DFT results

TaTiMo4 [P-3m1]; PBEsol; density of states within about 0.2 eV of the Fermi energy 0.727 states/eV per atom; G_VRH 78.35 GPa; modulus of elasticity (Hill average) 211.6 GPa; elastic constant C11 351.4 GPa; elastic constant C12 168.1 GPa; elastic constant C13 201.4 GPa
Li2CdSiSe4 [I-4], -2.4% uniaxial strain along [100]; PBEsol (remark: without LO-TO splitting); ω_max(Γ) 408 1/cm
WC-type molybdenum monocarbide; PBEsol; elastic-constant Debye temperature TD 824.0 K [expt.: MoC (phase not stated): Debye temperature 620 K]
PdNi2InSb [P3m1], at 7.5 GPa; PBEsol+DMFT; maximum long-time d-shell magnetic moment in the paramagnetic phase 0.082 μ_B; largest instantaneous d-electron local moment 0.971 μ_B; QP mass enhancement 1.229
MgCdInBi [Pmmm]; MACE-MPA-0 (machine-learned potential) (remark: doubtful: it relaxed to a cell whose proportions differ from the given one's by over 8%); lowest q = 0 optical phonon frequency ν_opt (minus sign if imaginary) 24.54 1/cm
Ga5AlN6 [Cmmm], +2% biaxial strain in the (001) plane, other dimensions held; GFN1-xTB (tight binding); energy difference ΔE with respect to the unstrained lattice 7.397 meV per atom; average in-plane normal stress (+ tensile, − compressive) 4.982 GPa
AgCuHgSiSe4 [I-4]; HSE06; calculated direct gap Eg,dir 0.938 eV; directional harmonic mean hole mass ⟨1/mh*⟩⁻¹ 0.287 mₑ
NiGeO3 [R-3]; MACE-MPA-0 (machine-learned potential) (remark: without LO-TO splitting); ω_max(Γ) 644 1/cm
TiNi2Al3 [P4/mmm]; r2SCAN; density of states within about 0.2 eV of the Fermi energy 0.518 states/eV per atom
hexagonal Al4SiC4, +3% uniaxial strain along [1-100], other dimensions held; HSE06 (remark: without LO-TO splitting); ω_max(Γ) 923 1/cm
HfZr3Pt8 [Immm]; r2SCAN; E_f -1.09 eV/atom
Ta2NbRh [P4/mmm]; vdW-DF-cx; atomic volume 16.6 Å3/atom